DFT results

* AgAl3NiPt (space group P4mm): MACE-MPA-0 (machine-learned potential) (remark: doubtful: it relaxed to a cell whose proportions differ from the given one's by over 8%) bulk elastic modulus 124 GPa
* Ru3Ti (space group P63/mmc): MACE-MPA-0 (machine-learned potential) bulk elastic modulus 244 GPa
* ordered ZnSe0.25S0.5Te0.25 (space group Cm): DFT-PBEsol bulk elastic modulus 65 GPa
* CaO3SeW (space group P1): PET-OMAD-S (machine-learned potential) bulk elastic modulus 60 GPa
* As4BeCdGe2 (space group I-4): PET-OMAD-S (machine-learned potential) bulk elastic modulus 64 GPa
* LaSr4 (space group R-3m): hybrid DFT (HSE06) bulk elastic modulus 14 GPa
* Bi2PdSn (space group Cmmm): PET-OMat-S (machine-learned potential) bulk elastic modulus 49 GPa
* AlHfPd2Sr (space group I-4m2): MACE-MPA-0 (machine-learned potential) bulk elastic modulus 68 GPa
* Gd2MnCo2 (space group Immm): DFT (r2SCAN) (remark: not the ground state) bulk elastic modulus 73 GPa
* Nb6PtSn (space group Pm-3): DFT-PBEsol bulk elastic modulus 196 GPa
* AgIPbSe (space group R3m): PET-MAD-S 1.6 (machine-learned potential) bulk elastic modulus 37 GPa
* magnesium niobate (space group Amm2): DFT-PBEsol bulk elastic modulus 58 GPa